Simulation summary

| compound | space group | method | result |
|---|---|---|---|
| CrRh2Pt3 | Cm | PBEsol | D_calc 16.73 g cm⁻³; average nearest-neighbor distance 2.611 angstrom; unit-cell parameter a 10.03 angstrom; length of lattice vector b 2.700 angstrom; cell parameter along the c axis 6.417 angstrom; conventional-cell β 105.7 degrees |
| Rh3Cu2Ag2 | Cmcm | r2SCAN | D_calc 10.86 g cm⁻³; average nearest-neighbor distance 2.660 angstrom; unit-cell parameter a 3.833 angstrom; length of lattice vector b 27.56 angstrom; cell parameter along the c axis 3.771 angstrom; avg. distance from Cu to its 12 NNs 2.741 angstrom |
| Ti2MoAl8Ni | P3m1 | r2SCAN | D_calc 4.323 g cm⁻³; average nearest-neighbor distance 2.548 angstrom; unit-cell parameter a 5.134 angstrom; cell parameter along the c axis 7.846 angstrom; avg. distance from Ti to its 16 NNs 2.943 angstrom |
| SnSeS | Pc | r2SCAN+D3(BJ) | D_calc 4.317 g cm⁻³; average nearest-neighbor distance 2.459 angstrom; unit-cell parameter a 6.289 angstrom; length of lattice vector b 8.833 angstrom; cell parameter along the c axis 6.471 angstrom; conventional-cell β 100.5 degrees |